Computed values

4H-carborundum, Ca on the Si site, lattice site of multiplicity 2 and Wyckoff letter a, bonded to 4 C, bond lengths averaging 1.88 Å by DD-RSH-CAM → nearest-neighbor Ca-C distance (charge state +1) 2.24 Å, off-center displacement of Ca (charge state +1) 0.12 Å, nearest-neighbor Ca-C distance (charge state 0) 2.23 Å, off-center displacement of Ca (charge state 0) 0.21 Å, nearest-neighbor Ca-C distance (charge state -1) 2.23 Å, off-center displacement of Ca (charge state -1) 0.17 Å